* a-InGaZnO4 cooled at a rate of 270 × 10¹² K/s, O atom (bonded to 2 In and 1 Ga at 1.83 to 2.23 Å), no defects, quench #7: r2SCAN (remark: such values missed their lab check; a learned potential made the glass) C_Q (e²qQ/h) of ¹⁷O 5.00 MHz, electric field gradient asymmetry parameter 0.54